Calculated properties

* Zr6AuSn in Pm-3, In substituting for Sn, 1 in 4: PET-OMat-S (machine-learned potential) substitution energy E_sub 0.59 eV
* In4CuMg in I4/mcm, tetragonal, magnesium-site lithium (Li_Mg), 1 in 4: r2SCAN substitution energy E_sub -0.47 eV
* CoNi3GeSi3 in R3, Sn substituting for Ge, 1 in 4: PBEsol substitution energy E_sub 1.01 eV
* SnZnLi2Se4 in Pc, monoclinic, selenium-site tellurium (Te_Se) (site 2 of 4), 1 in 16: vdW-DF-cx (remark: doubtful: it includes the strain energy of another functional's geometry) substitution energy E_sub 0.62 eV
* A15 Nb3Pt in Pm-3n, Mo substituting for Pt, 1 in 8: r2SCAN+SOC substitution energy E_sub 1.20 eV
* Sr2OsO6 in P-3, Y substituting for Sr, 1 in 6: PBEsol substitution energy E_sub -1.80 eV
* RuSeTe in P21/c, monoclinic, tellurium-site bismuth (Bi_Te), 1 in 8: PBEsol substitution energy E_sub 0.95 eV
* Cs4Rb2SbBi in P-6m2, hexagonal, cesium-site barium (Ba_Cs) (next to 1 Bi, 4 Cs, 3 Rb and 3 Sb), 1 in 16: HSE06 (remark: doubtful: it includes the strain energy of another functional's geometry) substitution energy E_sub -0.11 eV
* Cs2ThI6 in P-3m1, Br substituting for I, 1 in 18: r2SCAN substitution energy E_sub -0.59 eV
* ZrS in P4/nmm, tetragonal, zirconium-site iridium (Ir_Zr), 1 in 16: r2SCAN (remark: doubtful: the cells may differ in a second way, such as a distortion that only some of them made, so their differences needn't come from the stated change) substitution energy E_sub 1.94 eV
* Pt6VTi in P4/mmm, tetragonal, platinum-site nickel (Ni_Pt) (next to 8 Pt and 4 V), 1 in 24: PBEsol substitution energy E_sub 0.33 eV
* MoW3TaN5 in P3m1, trigonal, nitrogen-site chlorine (Cl_N) (site 1 of 5), 1 in 20: GAM (remark: doubtful: it includes the strain energy of another functional's geometry) substitution energy E_sub 4.90 eV
* trirutile Ta2NiO6, tantalum-site indium (In_Ta), 1 in 8: LDA (remark: doubtful: it includes the strain energy of another functional's geometry) substitution energy E_sub 6.54 eV
* Sn2Ag3NiPd2 in Pm, monoclinic, palladium-site platinum (Pt_Pd) (site 2 of 2), 1 in 8: MACE-MPA-0 (machine-learned potential) substitution energy E_sub 0.12 eV
* Sn4Ag11Ni in Pmm2, orthorhombic, tin-site indium (In_Sn) (site 1 of 4), 1 in 8: r2SCAN substitution energy E_sub -0.33 eV
* FeSi-type AlPt, platinum-site vanadium, 1 in 16: PBEsol substitution energy E_sub 2.44 eV